melilite-type Be₂Nd₂SiO₇; r2SCAN; maximum thickness-shear electromechanical coupling coefficient k²: 2.0 %; highest e_31,f under substrate clamping: 0.45 C/m²; highest figure of merit for piezoelectric energy harvesting: 2.3 GPa